DFT results

| Crystal | Case | Method | Remark | Shortest Hf–O bond length [Å] | Length of the longest hafnium–oxygen bond [Å] | Shortest Hf–F bond length [Å] | Length of the longest hafnium–fluorine bond [Å] | Hf(surface)-O(adsorbate) bond distance [Å] |
|---|---|---|---|---|---|---|---|---|
| fluorinated m-HfO2(001) with 7.6 bridging F/nm² | surface Hf atom (bonded to 4 O and 2 F, and to O of the adsorbate; 0.9 Å below the adsorbate-free surface's top heavy atom) beside intact adsorbed MoO2Cl2, coverage 0.95 per nm² | r2SCAN+rVV10 | one of several forms of this termination; the surface is metastable, as it has a lower form; partly dissociated, with a bond stretched by over 18% | 1.93 | 2.32 | 2.09 | 2.16 | 2.21 |